Simulation summary

1. cubic MgNbIrNi [No. 216], ruthenium substituting for iridium, 1 in 8: AM05 density of states within about 0.4 eV of the Fermi level 0.865 states/eV per atom